Computed values

Ag4 Al1 Ga3 Te8 [P1] | r²SCAN-L (remark: doubtful: it includes the strain energy of another functional's geometry) | mixing energy relative to AgGaTe2 and AgAlTe2 in the P21/c structure: 0.545 meV per atom